Calculated properties

InGaZnO4 in the amorphous phase, O atom (of a hydroxyl; neighbours Ga at 1.87 Å (which has 4 O), In at 2.21 Å (6 O); H at 0.991 Å; 0.99 Å from the defect) at interstitial H (charge +1; as a hydroxyl; nearest metals Ga at 2.4 Å, Ga at 2.5 Å, In at 2.5 Å, In at 2.6 Å and Zn at 3.3 Å) by r2SCAN with a full core hole (remark: such values missed their lab check; a learned potential made the glass) -> O K-edge NEXAFS onset shift referenced to the same atom without the defect 2.05 eV, centre-of-gravity shift of the O K-edge absorption spectrum with respect to the same atom in the defect-free cell 0.87 eV